Calculated properties

Formula	Space group	Functional	Result
yttrium thorium sulfide (YTh₄S₅)	I4/m	r²SCAN	DOS at E_F with SOC 0.55 per eV per atom
CuAuZn	I4mm	r²SCAN	DOS at E_F with SOC 0.27 per eV per atom
palladium platinum antimonide (Pd₅Pt₆Sb)	Immm	r²SCAN	DOS at E_F with SOC 1.15 per eV per atom
Sc₂Co₃Ir intermetallic	R-3m	r²SCAN	DOS at E_F with SOC 0.71 per eV per atom; E_coh (SOC) 5.21 eV per atom
Ti₆TaRu₅ intermetallic	Immm	r²SCAN	DOS at E_F with SOC 0.66 per eV per atom; E_coh (SOC) 6.13 eV per atom
Pt₂Ga intermetallic	Pnma	r²SCAN	DOS at E_F with SOC 0.40 per eV per atom
Zr₅CuSn₃ intermetallic	P6₃/mcm	r²SCAN	DOS at E_F with SOC 0.75 per eV per atom
mercury manganese tantalum selenide (Hg₂MnTa₂Se₆)	C2/m	r²SCAN+rVV10	DOS at E_F with SOC 0.07 per eV per atom
Zr₂Pd₅Pt intermetallic	Pbam	r²SCAN	DOS at E_F with SOC 0.23 per eV per atom
TiTaCu	P4/nmm	r²SCAN	DOS at E_F with SOC 0.92 per eV per atom; E_coh (SOC) 5.42 eV per atom
ErAuAl intermetallic	Pnma	r²SCAN	DOS at E_F with SOC 0.50 per eV per atom
ordered YIr₂Ge₀.₅Si₁.₅	P-4m2	r²SCAN	DOS at E_F with SOC 0.45 per eV per atom
cobalt tin telluride (CoSn₃Te)	P2₁	r²SCAN+rVV10	DOS at E_F with SOC 0.43 per eV per atom
sodium lead copper bromide (NaPbCu₂Br₆)	C2/c	r²SCAN+U+rVV10	DOS at E_F with SOC 0.24 per eV per atom
LiThPt intermetallic	P4/nmm	r²SCAN	DOS at E_F with SOC 0.40 per eV per atom
rhodium uranium sulfide (RhUS₃)	Pnma	r²SCAN	DOS at E_F with SOC 0.45 per eV per atom
Au4Zn3In	Pmma	r²SCAN	DOS at E_F with SOC 0.22 per eV per atom
scandium platinum gallium germanide (Sc₂Pt₂GaGe₃)	Cm	r²SCAN	DOS at E_F with SOC 0.22 per eV per atom
PdCu₅Au₄ intermetallic	P4/mmm	r²SCAN	DOS at E_F with SOC 0.28 per eV per atom
hafnium iron antimonide (Hf₂FeSb)	P2₁/m	r²SCAN	DOS at E_F with SOC 0.52 per eV per atom
calcium gold germanide (CaAu₂Ge)	Cmcm	r²SCAN	DOS at E_F with SOC 0.33 per eV per atom
titanium iridium oxide (Ti₃IrO)	Cmcm	r²SCAN	DOS at E_F with SOC 0.67 per eV per atom; E_coh (SOC) 6.23 eV per atom
hafnium selenide (Hf₃Se₄)	C2/m	r²SCAN	DOS at E_F with SOC 0.44 per eV per atom
Sc10Bi3Te3	P-62m	r²SCAN	DOS at E_F with SOC 0.50 per eV per atom
rhodium tin phosphide (Rh₄Sn₃P)	Pm	r²SCAN	DOS at E_F with SOC 0.45 per eV per atom
CaAu₂In₃ intermetallic	Pmc2₁	r²SCAN	DOS at E_F with SOC 0.31 per eV per atom
niobium vanadium tin carbide (NbV₃Sn₂C₂)	P3m1	r²SCAN	DOS at E_F with SOC 0.54 per eV per atom
Ba₃Pt₄In₂Ga₂ intermetallic	P-3m1	r²SCAN	DOS at E_F with SOC 0.52 per eV per atom
TlTh2Se6	Immm	r²SCAN+rVV10	DOS at E_F with SOC 0.08 per eV per atom
Ce5NpN6	C2/m	r²SCAN	DOS at E_F with SOC 0.81 per eV per atom
La₃CTe	P2₁/m	r²SCAN+rVV10	DOS at E_F with SOC 0.52 per eV per atom
Np2AmO6	P-3m1	r²SCAN	DOS at E_F with SOC 0.81 per eV per atom